Relaxed structures from a DFT study of As on Al's site near the interface of Al2O3 on cation-terminated In0.5Ga0.5As(001)

They can include metastable forms and reference structures, such as a clean host or a free molecule. Learned potentials proposed many of the starting structures, and made any amorphous part.

A periodic cell (Al57As49Ga28H2In28O98, charge +1, net moment 1 μB), relaxed in HSE06:
262
Lattice="11.849 0 0 0 11.7451 0 0.4268 0.5867 31.418" pbc="T T T"
In 6.51 5.67 0.034
In 0.522 0.105 0.103
Ga 9.077 3.145 0.079
O 7.888 10.599 0.144
Ga 2.679 3.328 0.25
In 11.414 6.625 0.279
In 6.153 0.053 0.495
Ga 2.94 9.159 0.848
Ga 8.98 9.281 0.865
As 4.412 4.74 1.528
As 7.665 1.816 1.666
As 10.269 4.708 1.653
As 1.714 1.682 1.842
As 1.558 7.468 1.822
As 7.545 7.471 1.768
As 10.578 10.775 1.89
As 4.446 10.613 2.024
In 0.064 3.225 3.12
In 5.952 3.27 3.087
Ga 9.05 0.372 3.226
Ga 3.119 6.083 3.188
Ga 8.909 6.069 3.249
In 6.022 8.96 3.308
In 0.112 9.113 3.322
Ga 3.035 0.345 3.405
As 1.709 4.632 4.633
As 7.666 10.54 4.627
As 4.497 1.796 4.722
As 10.344 1.838 4.718
As 7.546 4.626 4.7
As 4.36 7.581 4.739
As 10.331 7.568 4.676
As 1.709 10.544 4.8
In 6.069 0.241 6.132
In 0.124 6.122 6.116
Ga 8.989 9.07 6.13
In 11.917 0.308 6.164
Ga 3.065 3.213 6.155
Ga 8.951 3.223 6.186
In 6.003 6.13 6.173
Ga 3.055 9.074 6.231
As 1.697 1.749 7.629
As 7.619 1.718 7.645
As 4.415 4.664 7.643
As 10.36 4.68 7.616
As 1.677 7.589 7.646
As 7.61 7.621 7.615
As 4.458 10.55 7.635
As 10.341 10.54 7.612
Ga 8.991 0.249 9.094
Ga 3.068 0.269 9.076
In 6.017 3.193 9.095
In 11.938 3.203 9.097
Ga 3.055 6.127 9.092
Ga 8.996 6.152 9.063
In 6.021 9.068 9.109
In 11.921 9.07 9.085
As 7.632 4.683 10.536
As 1.678 10.545 10.531
As 4.426 1.729 10.566
As 10.364 1.709 10.571
As 1.673 4.693 10.563
As 4.439 7.564 10.567
As 10.357 7.583 10.571
As 7.626 10.527 10.571
In 6.062 0.29 12.017
Ga 3.043 3.217 11.985
Ga 9 3.218 11.991
Ga 3.02 9.034 11.952
Ga 8.974 9.032 12.016
In 11.963 0.248 12.05
In 6.061 6.123 12.052
In 11.954 6.143 12.073
As 4.409 10.498 13.352
As 1.671 1.806 13.481
As 7.638 1.801 13.485
As 4.434 4.64 13.478
As 10.374 4.633 13.527
As 1.685 7.639 13.543
As 10.345 10.478 13.475
As 7.666 7.562 13.56
Ga 3.089 12.006 14.747
Ga 9.035 0.295 14.853
Ga 3.075 6.108 14.915
In 5.976 9.085 14.854
In 5.974 3.175 14.996
Ga 9.029 6.042 15.042
In 11.833 8.996 15.04
In 11.942 3.214 15.072
As 1.612 10.705 16.215
As 7.531 10.673 16.224
As 4.515 1.454 16.349
As 4.512 7.542 16.385
As 10.385 1.593 16.485
As 7.649 4.523 16.513
As 1.761 4.715 16.472
As 10.418 7.416 16.642
Ga 2.909 9.046 17.393
Ga 8.805 9.058 17.49
Ga 3.045 2.918 17.591
In 6.434 6.415 17.788
In 0.43 0.508 18.006
Ga 8.877 2.816 17.989
In 6.232 12.019 18.127
O 1.536 8.006 18.15
In 0.479 6.207 18.277
O 7.437 8.105 18.384
O 1.645 2.134 18.623
O 7.863 1.46 18.916
O 4.381 3.367 18.894
H 9.608 3.691 19.045
O 2.856 10.019 19.078
O 8.776 10.137 19.096
O 3.323 6.001 19.535
O 4.528 0.629 19.576
Al 1.379 8.991 19.578
O 0.639 4.654 19.735
Al 7.272 9.239 19.742
O 5.768 10.164 19.654
Al 4.563 4.867 19.798
O 6.051 5.837 19.794
O 11.546 9.367 19.853
O 11.65 11.79 19.926
Al 1.091 3.001 20.061
Al 10.213 10.636 20.111
Al 4.113 10.7 20.142
As 4.463 2.195 20.545
O 11.806 6.992 20.47
Al 8.048 1.446 20.722
O 6.266 2.305 20.786
O 11.423 2.501 20.811
O 2.299 8.334 20.935
Al 3.085 6.809 21.014
O 9.576 0.473 21.108
O 2.425 3.056 21.192
Al 0.435 5.534 21.239
O 7.231 8.181 21.193
Al 11.044 8.361 21.346
O 4.715 4.023 21.391
Al 6.21 6.708 21.363
O 9.611 9.534 21.39
O 8.553 3.072 21.506
Al 11.448 0.845 21.609
O 3.241 10.612 21.78
Al 6.78 3.683 21.943
O 7.337 11.964 21.902
Al 10.296 3.289 21.957
O 2.083 5.706 22.021
O 4.557 6.913 21.978
O 4.373 1.109 22.198
O 10.943 4.92 22.232
O 1.269 0.924 22.393
O 6.933 5.427 22.367
Al 2.192 9.249 22.448
Al 2.994 4.138 22.493
O 9.937 7.412 22.481
Al 8.527 8.55 22.488
O 0.383 9.066 22.532
Al 6.015 0.97 22.762
Al 9.024 11.498 22.8
Al 2.85 12.036 22.878
O 10.897 11.442 22.989
O 11.029 2.34 23.261
O 6.535 2.623 23.331
Al 10.291 6.05 23.508
O 2.92 8.126 23.624
O 8.566 9.975 23.64
O 1.597 3.778 23.68
O 4.158 4.771 23.702
Al 1.047 2.085 23.782
Al 3.825 6.579 23.825
O 7.632 7.699 23.827
Al 11.848 10.252 23.803
O 8.883 1.167 23.944
O 1.862 10.385 24.023
Al 7.267 6.01 24.062
O 8.954 5.202 24.251
O 2.849 1.294 24.359
O 11.763 6.384 24.452
O 6.255 12.175 24.455
Al 7.395 1.778 24.62
O 5.32 6.827 24.722
Al 1.185 5.148 24.773
Al 10.336 1.714 24.932
Al 2.442 9.011 25.08
Al 8.202 8.961 25.087
O 12.117 1.465 25.231
O 6.801 4.77 25.226
O 11.06 9.597 25.224
Al 5.042 4.657 25.251
O 2.647 5.977 25.256
O 6.388 9.555 25.4
O 9.504 7.601 25.548
Al 8.558 4.173 25.733
Al 11.426 7.806 25.704
O 10.27 3.397 25.805
Al 3.722 1.477 25.907
Al 5.429 8.171 25.9
O 4.642 3.042 25.976
Al 6.135 11.212 25.956
O 7.881 2.543 26.054
O 1.276 8.356 26.188
O 3.762 8.781 26.194
O 9.771 0.538 26.298
O 1.051 4.351 26.349
O 4.621 11.837 26.57
O 8.62 9.741 26.67
Al 10.316 10.542 26.694
Al 0.767 1.08 26.843
O 4.543 5.384 26.895
Al 2.639 5.138 27.039
O 2.42 1.511 27.134
Al 11.44 3.696 27.126
O 11.161 6.609 27.057
Al 9.397 6.694 27.056
O 6.605 7.482 27.074
O 12.124 11.207 27.058
O 8.718 5.099 27.255
O 6.991 12.091 27.266
Al 8.496 1.337 27.416
Al 2.632 8.127 27.583
Al 4.865 3.699 27.748
O 11.576 2.09 27.88
O 1.938 6.497 27.981
Al 7.662 8.878 28.023
Al 5.617 6.365 28.128
O 3.119 3.843 28.216
O 10.849 9.486 28.198
O 4.197 7.591 28.38
O 6.078 9.727 28.399
Al 5.444 12.166 28.399
O 4.928 2.137 28.49
O 8.716 2.737 28.528
O 6.255 4.664 28.483
Al 12.13 6.24 28.455
O 8.886 7.512 28.462
Al 0.408 10.423 28.6
Al 7.993 4.284 28.734
O 11.765 4.53 28.711
O 2.006 9.556 28.665
Al 3.097 1.989 28.776
O 9.284 12.133 28.875
O 3.738 11.941 29.162
Al 10.685 1.372 29.274
Al 5.221 8.595 29.407
Al 10.013 8.517 29.455
O 8.469 9.566 29.485
O 6.198 7.146 29.747
O 11.468 7.232 29.679
O 11.832 11.756 29.732
Al 3.057 10.501 29.759
Al 8.107 11.213 29.804
O 1.722 2.15 29.92
O 6.535 12.047 29.866
Al 0.65 3.56 30.046
O 8.311 4.795 30.45
O 10.903 2.689 30.563
O 4.21 9.401 30.565
H 4.128 3.261 30.677
O 1.507 4.664 31.087
O 10.442 8.814 31.183
O 2.174 10.779 31.248

A periodic cell (Al57As49Ga28H2In28O98), relaxed in HSE06:
262
Lattice="11.849 0 0 0 11.7451 0 0.4268 0.5867 31.418" pbc="T T T"
In 6.508 5.625 0.027
In 0.478 0.103 0.079
Ga 9.076 3.119 0.077
O 7.855 10.577 0.115
Ga 2.657 3.289 0.226
In 11.402 6.608 0.273
In 6.132 0.051 0.449
Ga 8.954 9.266 0.839
Ga 2.916 9.172 0.856
As 4.392 4.715 1.517
As 7.645 1.797 1.658
As 10.257 4.694 1.651
As 1.687 1.662 1.833
As 1.539 7.467 1.82
As 7.53 7.451 1.757
As 10.548 10.759 1.879
As 4.441 10.62 2.016
In 0.053 3.215 3.117
In 5.937 3.257 3.084
Ga 9.031 0.357 3.221
Ga 3.109 6.076 3.175
Ga 8.897 6.062 3.245
In 6.01 8.953 3.293
In 0.086 9.107 3.321
Ga 3.022 0.341 3.399
As 1.697 4.628 4.626
As 7.649 10.53 4.624
As 4.482 1.789 4.726
As 10.33 1.828 4.712
As 7.533 4.619 4.698
As 4.348 7.577 4.73
As 10.314 7.56 4.681
As 1.694 10.539 4.794
In 6.06 0.234 6.134
In 0.116 6.115 6.117
Ga 8.973 9.068 6.134
In 11.909 0.308 6.167
Ga 3.052 3.215 6.156
Ga 8.944 3.219 6.185
In 5.993 6.131 6.172
Ga 3.043 9.07 6.228
As 7.614 1.715 7.644
As 1.687 1.754 7.634
As 4.404 4.667 7.641
As 10.354 4.675 7.619
As 1.667 7.584 7.645
As 7.594 7.624 7.622
As 4.449 10.543 7.635
As 10.328 10.542 7.61
Ga 3.07 0.276 9.077
Ga 8.989 0.255 9.106
In 6.008 3.193 9.09
In 11.93 3.204 9.117
Ga 3.049 6.128 9.102
Ga 8.99 6.155 9.065
In 6.005 9.069 9.131
In 11.905 9.066 9.081
As 7.622 4.684 10.523
As 1.673 10.543 10.506
As 4.43 1.734 10.572
As 10.361 1.709 10.595
As 1.673 4.696 10.579
As 4.426 7.558 10.589
As 10.343 7.589 10.576
As 7.613 10.543 10.578
Ga 3.055 3.224 12.005
Ga 8.982 3.236 12
Ga 2.996 9.048 11.957
Ga 8.957 9.046 12.025
In 11.988 0.237 12.055
In 6.077 0.319 12.051
In 6.066 6.111 12.067
In 11.955 6.159 12.084
As 4.403 10.51 13.335
As 1.711 1.78 13.486
As 7.641 1.838 13.528
As 4.455 4.631 13.512
As 10.351 4.66 13.514
As 10.351 10.486 13.465
As 7.649 7.575 13.564
As 1.655 7.679 13.562
Ga 3.119 11.976 14.801
Ga 9.072 0.318 14.866
Ga 3.094 6.159 14.894
In 5.917 9.072 14.855
In 11.887 3.154 14.997
In 5.971 3.177 15.105
Ga 9.025 6.077 15.061
In 11.754 8.99 15.097
As 7.567 10.624 16.124
As 1.552 10.729 16.207
As 1.755 4.651 16.296
As 4.445 7.598 16.437
As 4.537 1.406 16.457
As 10.44 1.585 16.516
As 7.653 4.616 16.55
As 10.333 7.428 16.731
Ga 3.118 3.039 17.55
Ga 2.76 9.073 17.46
Ga 8.816 9.223 17.665
In 6.467 6.576 17.807
Ga 8.975 2.914 17.968
In 6.497 12.025 18.044
In 0.553 0.545 18.093
In 0.528 6.051 18.103
O 1.491 7.888 18.188
O 4.489 3.759 18.508
O 7.264 8.424 18.48
O 1.748 2.244 18.643
O 9.215 10.593 18.752
O 7.96 1.584 18.897
H 9.764 3.809 18.969
O 2.624 10.045 19.079
O 5.629 10.78 19.641
Al 4.621 4.955 19.712
O 3.316 6.042 19.674
Al 1.16 8.655 19.72
O 0.767 4.793 19.79
O 6.081 5.991 19.801
Al 6.417 9.138 19.853
O 11.471 9.411 19.903
O 11.825 11.843 19.998
Al 1.235 3.123 20.085
O 4.754 8.556 20.091
Al 10.309 10.771 20.076
Al 3.935 10.146 20.232
As 4.545 2.264 20.566
O 11.969 7.205 20.564
Al 8.178 1.423 20.705
Al 3.646 7.305 20.747
O 11.578 2.596 20.814
O 6.409 2.043 20.9
O 2.346 8.413 21.022
O 9.724 0.571 21.097
O 5.061 3.911 21.142
O 2.654 3.165 21.179
O 7.148 8.277 21.25
Al 0.629 5.726 21.294
O 8.666 3.106 21.438
Al 6.284 6.711 21.438
Al 10.97 8.487 21.405
O 9.553 9.719 21.42
Al 11.522 0.923 21.627
Al 10.407 3.367 21.919
Al 6.904 3.635 21.872
O 3.257 10.612 21.879
O 7.501 11.855 21.877
O 4.426 1.206 22.12
O 4.656 6.851 22.093
O 11.037 5.021 22.178
O 7.048 5.385 22.321
O 2.088 5.768 22.316
O 1.346 0.986 22.37
O 9.863 7.463 22.427
Al 8.458 8.626 22.47
Al 6.149 0.997 22.577
Al 2.844 4.181 22.621
O 0.337 9.084 22.599
Al 2.142 9.267 22.56
Al 9.107 11.407 22.744
Al 2.941 12.133 22.804
O 10.962 11.47 23.032
O 11.056 2.331 23.221
O 6.649 2.626 23.294
Al 10.312 6.095 23.443
O 4.186 4.682 23.621
O 1.527 3.715 23.746
Al 3.716 6.515 23.699
O 2.928 8.144 23.685
O 8.584 9.944 23.703
Al 1.06 2.025 23.818
O 7.581 7.659 23.803
O 8.908 1.099 23.921
Al 11.84 10.26 23.892
Al 7.39 5.939 24.003
O 1.806 10.347 24.136
O 9.033 5.159 24.209
O 2.875 1.304 24.327
O 6.24 12.15 24.334
O 11.733 6.42 24.458
Al 7.414 1.716 24.572
Al 1.132 5.151 24.759
O 5.166 6.728 24.759
Al 10.334 1.65 24.887
Al 8.166 8.909 25.1
Al 2.427 8.984 25.148
O 12.103 1.381 25.224
Al 5.034 4.779 25.218
O 6.832 4.796 25.207
O 2.639 5.877 25.247
O 11.019 9.565 25.276
O 6.337 9.505 25.379
O 9.447 7.556 25.547
Al 8.56 4.122 25.698
Al 11.4 7.791 25.73
O 10.254 3.325 25.778
Al 6.1 11.198 25.842
Al 3.736 1.512 25.873
O 4.63 3.095 25.941
Al 5.371 8.106 25.87
O 7.855 2.5 26.024
O 1.252 8.309 26.238
O 9.756 0.492 26.287
O 0.986 4.351 26.347
O 3.737 8.75 26.274
O 4.609 11.838 26.5
O 8.576 9.688 26.693
Al 10.267 10.505 26.721
Al 0.754 1.035 26.846
O 4.524 5.386 26.937
Al 2.613 5.102 27.015
O 2.408 1.496 27.089
Al 11.399 3.655 27.111
Al 9.362 6.65 27.053
O 11.123 6.592 27.067
O 6.544 7.464 27.085
O 12.101 11.171 27.089
O 8.731 5.032 27.238
O 6.965 12.039 27.193
Al 8.468 1.284 27.367
Al 2.606 8.084 27.635
Al 4.855 3.685 27.706
O 11.56 2.055 27.875
O 1.913 6.444 27.993
Al 7.614 8.828 28.03
O 3.098 3.803 28.193
Al 5.581 6.34 28.153
O 10.814 9.448 28.217
Al 5.427 12.125 28.332
O 4.914 2.104 28.428
Al 12.1 6.194 28.448
O 8.741 2.674 28.512
O 6.258 4.627 28.478
O 8.844 7.454 28.465
O 4.151 7.553 28.467
O 6.059 9.709 28.451
Al 12.216 10.392 28.629
Al 3.085 1.961 28.732
Al 7.992 4.227 28.713
O 11.718 4.488 28.706
O 1.964 9.521 28.711
O 9.243 12.061 28.831
O 3.722 11.905 29.11
Al 10.608 1.356 29.242
Al 5.198 8.57 29.443
Al 9.978 8.463 29.454
O 8.436 9.503 29.502
O 11.433 7.179 29.682
O 11.766 11.74 29.743
O 6.19 7.121 29.763
Al 3.041 10.488 29.758
Al 8.062 11.157 29.77
O 6.517 12.044 29.821
O 1.718 2.113 29.897
Al 0.631 3.515 30.015
O 8.307 4.744 30.435
O 10.881 2.651 30.559
O 4.192 9.402 30.591
H 4.13 3.23 30.674
O 1.484 4.616 31.066
O 10.427 8.787 31.178
O 2.165 10.799 31.247

A periodic cell (Al57As49Ga28H2In28O98, charge -1, net moment 1 μB), relaxed in HSE06:
262
Lattice="11.849 0 0 0 11.7451 0 0.4268 0.5867 31.418" pbc="T T T"
In 6.592 5.518 0.016
In 0.449 0.109 0.053
Ga 9.122 3.11 0.066
O 7.877 10.592 0.099
Ga 2.653 3.368 0.302
In 11.376 6.604 0.302
In 6.151 0.057 0.436
Ga 2.901 9.178 0.863
Ga 8.939 9.266 0.877
As 7.616 1.846 1.65
As 4.276 4.872 1.554
As 10.217 4.71 1.681
As 1.64 1.68 1.827
As 7.455 7.529 1.778
As 1.483 7.516 1.853
As 10.518 10.802 1.882
As 4.422 10.655 2.005
In 5.865 3.357 3.005
In 11.875 3.242 3.129
Ga 8.978 0.392 3.218
Ga 2.991 6.093 3.239
Ga 8.829 6.129 3.233
In 5.989 9.015 3.328
In 11.89 9.163 3.334
Ga 2.993 0.379 3.386
As 4.452 1.852 4.7
As 10.287 1.857 4.717
As 1.61 4.654 4.702
As 7.483 4.652 4.682
As 4.295 7.625 4.74
As 10.27 7.604 4.693
As 7.608 10.594 4.671
As 1.672 10.578 4.804
In 6.009 0.308 6.137
Ga 8.933 9.107 6.144
In 11.875 0.344 6.161
Ga 3.018 3.241 6.162
Ga 8.895 3.257 6.173
In 5.949 6.169 6.154
In 11.891 6.161 6.152
Ga 3.014 9.105 6.24
As 1.655 1.778 7.647
As 4.374 4.7 7.647
As 10.293 4.705 7.642
As 7.555 7.649 7.629
As 4.417 10.591 7.646
As 10.301 10.576 7.622
As 7.579 1.759 7.661
As 1.632 7.619 7.663
Ga 3.036 0.305 9.087
Ga 8.959 0.289 9.105
In 5.977 3.236 9.098
In 11.896 3.237 9.111
Ga 3.018 6.159 9.102
Ga 8.941 6.185 9.079
In 5.974 9.105 9.124
In 11.875 9.101 9.089
As 1.647 10.569 10.525
As 10.336 1.739 10.602
As 4.403 1.765 10.581
As 1.645 4.72 10.584
As 7.588 4.713 10.551
As 4.4 7.589 10.593
As 10.313 7.617 10.584
As 7.589 10.569 10.583
In 6.053 0.347 12.047
Ga 3.03 3.249 12.008
Ga 8.96 3.261 12.006
Ga 2.974 9.071 11.962
Ga 8.934 9.073 12.029
In 11.961 0.267 12.059
In 6.034 6.145 12.076
In 11.93 6.187 12.081
As 4.387 10.531 13.34
As 1.693 1.801 13.494
As 7.624 1.855 13.534
As 4.431 4.653 13.521
As 10.336 4.683 13.519
As 10.332 10.508 13.475
As 7.632 7.598 13.574
As 1.638 7.696 13.57
Ga 3.1 11.992 14.801
Ga 9.055 0.338 14.872
Ga 3.073 6.176 14.901
In 5.905 9.097 14.857
In 11.876 3.181 14.999
In 5.956 3.196 15.102
Ga 9.01 6.094 15.062
In 11.741 9.008 15.098
As 7.559 10.638 16.135
As 1.542 10.741 16.216
As 1.74 4.67 16.311
As 4.441 7.611 16.436
As 4.528 1.419 16.454
As 10.433 1.606 16.516
As 7.642 4.627 16.551
As 10.324 7.439 16.734
Ga 3.114 3.052 17.545
Ga 2.757 9.079 17.453
Ga 8.818 9.234 17.665
In 6.464 6.592 17.806
Ga 8.968 2.927 17.969
In 6.482 12.04 18.047
In 0.536 0.56 18.092
In 0.509 6.067 18.121
O 1.494 7.892 18.184
O 4.492 3.762 18.501
O 7.266 8.436 18.483
O 1.755 2.244 18.639
O 9.247 10.597 18.746
O 7.967 1.583 18.893
H 9.751 3.828 18.972
O 2.624 10.032 19.09
O 5.625 10.776 19.645
Al 4.635 4.954 19.708
O 3.331 6.041 19.675
Al 1.187 8.669 19.717
O 0.784 4.787 19.789
O 6.093 5.991 19.798
Al 6.421 9.138 19.861
O 11.493 9.409 19.911
O 11.842 11.84 20.003
Al 1.247 3.118 20.083
O 4.762 8.548 20.105
Al 10.33 10.766 20.08
Al 3.94 10.135 20.239
As 4.552 2.258 20.556
O 11.982 7.194 20.552
Al 8.193 1.41 20.7
O 11.587 2.59 20.8
Al 3.654 7.293 20.763
O 6.422 2.031 20.893
O 2.356 8.403 21.031
O 9.739 0.559 21.097
O 5.076 3.902 21.133
O 2.673 3.154 21.173
O 7.161 8.271 21.248
Al 0.647 5.719 21.291
O 8.68 3.093 21.432
Al 6.299 6.703 21.439
Al 10.989 8.476 21.403
O 9.567 9.708 21.417
Al 11.532 0.922 21.637
Al 10.422 3.36 21.913
Al 6.918 3.619 21.866
O 3.27 10.597 21.886
O 7.512 11.832 21.857
O 4.439 1.192 22.103
O 4.674 6.84 22.102
O 11.058 5.01 22.173
O 7.063 5.369 22.309
O 2.112 5.759 22.303
O 1.365 0.973 22.362
O 9.883 7.449 22.42
Al 8.476 8.609 22.468
Al 6.163 0.979 22.559
Al 2.863 4.172 22.618
O 0.349 9.068 22.605
Al 2.153 9.252 22.572
Al 9.117 11.385 22.738
Al 2.958 12.123 22.797
O 10.973 11.45 23.037
O 11.079 2.299 23.194
O 6.659 2.606 23.284
Al 10.334 6.085 23.444
O 4.205 4.666 23.619
O 1.541 3.703 23.736
Al 3.738 6.5 23.713
O 2.944 8.128 23.691
O 8.595 9.923 23.701
Al 1.092 2.007 23.817
O 7.601 7.633 23.789
O 8.916 1.086 23.897
Al 11.85 10.241 23.903
Al 7.415 5.914 23.991
O 1.817 10.328 24.142
O 9.056 5.125 24.173
O 2.896 1.298 24.315
O 6.251 12.123 24.309
O 11.758 6.398 24.456
Al 7.421 1.69 24.563
Al 1.154 5.129 24.768
O 5.186 6.707 24.768
Al 10.36 1.607 24.86
Al 8.18 8.877 25.1
O 12.128 1.337 25.204
Al 5.061 4.758 25.22
O 6.861 4.766 25.187
Al 2.445 8.969 25.157
O 2.664 5.855 25.25
O 11.031 9.53 25.278
O 6.348 9.471 25.366
O 9.468 7.513 25.53
O 10.289 3.287 25.732
Al 8.599 4.083 25.658
Al 11.426 7.765 25.736
Al 6.101 11.164 25.814
Al 3.755 1.493 25.869
O 4.663 3.068 25.927
Al 5.384 8.08 25.89
O 7.878 2.469 26.012
O 1.272 8.283 26.237
O 9.776 12.184 26.238
O 1.011 4.321 26.342
O 3.753 8.735 26.278
O 4.612 11.802 26.47
O 8.588 9.646 26.692
Al 10.28 10.466 26.734
Al 0.769 1.003 26.838
O 4.561 5.356 26.943
Al 2.639 5.078 27.029
Al 9.389 6.62 27.048
O 2.424 1.474 27.075
Al 11.411 3.63 27.097
O 11.15 6.577 27.073
O 6.575 7.43 27.074
O 12.114 11.139 27.084
O 8.8 4.981 27.191
O 6.971 12.005 27.153
Al 8.497 1.206 27.32
Al 2.62 8.061 27.647
Al 4.898 3.649 27.699
O 11.576 2.028 27.843
O 1.924 6.418 27.997
Al 7.618 8.785 28.038
O 3.137 3.773 28.183
Al 5.634 6.3 28.163
O 10.821 9.423 28.23
Al 5.441 12.076 28.322
O 4.934 2.061 28.408
O 8.892 2.586 28.447
O 6.342 4.561 28.427
O 6.055 9.673 28.445
Al 12.111 6.171 28.471
O 8.864 7.424 28.454
O 4.17 7.522 28.455
Al 12.212 10.386 28.644
Al 3.105 1.935 28.724
Al 8.093 4.141 28.653
O 11.737 4.458 28.691
O 1.963 9.501 28.712
O 9.251 11.979 28.774
O 3.738 11.869 29.089
Al 10.549 1.385 29.193
Al 9.978 8.436 29.47
Al 5.206 8.527 29.459
O 8.426 9.46 29.509
O 6.212 7.084 29.749
O 11.439 7.164 29.698
O 11.741 11.749 29.722
Al 3.046 10.464 29.757
Al 8.076 11.121 29.765
O 6.538 12.021 29.799
O 1.738 2.093 29.875
Al 0.652 3.491 30.011
O 8.509 4.653 30.289
O 10.913 2.616 30.556
O 4.185 9.371 30.596
H 4.111 3.277 30.741
O 1.467 4.619 31.058
O 10.406 8.778 31.197
O 2.161 10.806 31.231
